Computed values

PBEsol on HSE06 geometries gives Cu on Mg's site in MgO [Fm-3m] (charge 0, spin 1/2, about D4h symmetry, nucleus: Mg with 6 O at 2.09 to 2.17 Å, 4.2 Å from the atom with the most spin, mean of 2 alike) (remark: the isotropic part lacks core polarization) a ²⁵Mg isotropic hyperfine coupling constant of -1.85 MHz and a ²⁵Mg axial hyperfine parameter b (A∥ = a + 2b) of -0.32 MHz.
DD-PBE0 on HSE06 geometries predicts that an As atom occupying a Si lattice site adjacent to a Mg atom occupying a Si lattice site in 4H-silicon carbide (4H polytype, charge +1, spin 1, on the hexagonal site of Si and the quasi-cubic site of Si, about Cs symmetry, nucleus: Mg with 4 C at 2.07 to 2.13 Å, part of the defect, 2.13 Å from the atom with the most spin) (remark: the isotropic part lacks core polarization) has a ²⁵Mg isotropic hyperfine coupling constant of 6.90 MHz and a ²⁵Mg axial hyperfine parameter b (A∥ = a + 2b) of 1.69 MHz.
PBEsol on HSE06 geometries gives a Mg atom occupying a B lattice site adjacent to antisite N on the B sublattice in h-boron nitride (at the measured lattice, charge +2, spin 1/2, about C1 symmetry, nucleus: Mg with 4 N at 1.94 to 2.11 Å, part of the defect, 1.97 Å from the atom with the most spin) (remark: the isotropic part lacks core polarization) a ²⁵Mg isotropic hyperfine coupling constant of 5.66 MHz and a ²⁵Mg axial hyperfine parameter b (A∥ = a + 2b) of -0.59 MHz.
PBEsol on HSE06 geometries gives an Al atom occupying a Ga lattice site adjacent to a Mg atom occupying a Ga lattice site in monoclinic gallium oxide (charge 0, spin 1/2, on the Ga site with 6 O at a mean 2.00 Å and the Ga site with 6 O at a mean 2.00 Å, about C1 symmetry, nucleus: Mg with 6 O at 1.97 to 2.17 Å, part of the defect, 2.17 Å from the atom with the most spin) (remark: the isotropic part lacks core polarization) a ²⁵Mg isotropic hyperfine coupling constant of 1.76 MHz and a ²⁵Mg axial hyperfine parameter b (A∥ = a + 2b) of -0.12 MHz.
DD-PBE0 on HSE06 geometries predicts that Li on Al's site next to Mg on Al's site in wurtzite AlN [P63mc] (charge -1, spin 1, about Cs symmetry, nucleus: Mg with 4 N at 2.01 to 2.05 Å, part of the defect, 2.02 Å from the atom with the most spin) (remark: the isotropic part lacks core polarization) has a ²⁵Mg isotropic hyperfine coupling constant of 1.75 MHz and a ²⁵Mg axial hyperfine parameter b (A∥ = a + 2b) of -0.31 MHz.